crystal  space group  system  theory  remark  lowest zone-centre optic mode frequency (negative when imaginary) [cm^-1]
TaNbP2  Pmma  -  PBEsol  -  -43.04
SnBi2Te4  -  sheet, on the lattice of GeBi2Te4  PBEsol  -  27.90
SnHfO3  Pm-3m  -  PBE  -  -155.6
Sc4Ga3BN8  Pm  -  PET-OMat-S (machine-learned potential)  -  -472.9
Ag3Co3Sn2  Pm, no. 6  -  PET-OMat-S (machine-learned potential)  -  35.59
MgBi  P-6m2, no. 187  -1% biaxial strain in the (0001) plane  PET-OMAD-S (machine-learned potential)  -  118.8
TiCr3N4  Pm-3m, no. 221  -  PBEsol  not the ground state  151.9
B2NP  R3m, no. 160  +1.6% uniaxial strain along [0001]  PET-MAD-S 1.6 (machine-learned potential)  -  311.6
AgCu4As3S4  Pm, no. 6  -  PET-OMAD-S (machine-learned potential)  -  30.62
Cd3Zn3S5Se  P3m1, no. 156  -  PET-OMat-S (machine-learned potential)  -  29.67
AgGaO2 (silver gallium oxide)  R-3m, no. 166  on the lattice of AgInO2  vdW-DF-cx  -  76.14
Sr2MnBiO6  Fm-3m, no. 225  -  PET-OMat-S (machine-learned potential)  -  -161.9